Simulation summary

Task: estimate the rev-vdW-DF2 result for cyclo[C(CH₂C)CHCHCHCH]* → CHCHCHCHCCH₂C* on Ir(100).
Answer: d(C–C) at the saddle point for the bond being cleaved 1.97 angstrom, rigid-slab imaginary frequency at the first-order saddle point, given as a positive number 431 cm-1, total net Bader charge of the adsorbed species in the TS geometry -0.53 e and ΔZPE‡ (forward) -0.06 eV